Simulation summary

Q: What does B3LYP-D4/C-PCM with no outer waters give for [Au(C3H4N2)2]⁺(aq) (linear, singlet, ligand bound by 2 ring N, protonated at ring N ×2; ligand, in any protonation state: pyrazole)?
A: The d(Au–N_ring) is 2.026 Å.

Q: What does HSE06 on r2SCAN geometries give for an In atom (bonded to 5 O; 2.80 Å from the defect) at interstitial H (charge +1; as a hydroxyl; nearest metals Ga at 2.4 Å, Ga at 2.7 Å, In at 2.8 Å, In at 2.8 Å and In at 2.8 Å) in indium gallium oxide (amorphous, 1 In per 1 Ga) (remark: such values missed their lab check, which had only other elements; a learned potential made the glass; the sign means little, as η is near 1)?
A: The ¹¹⁵In NQCC (C_Q) is -244 MHz.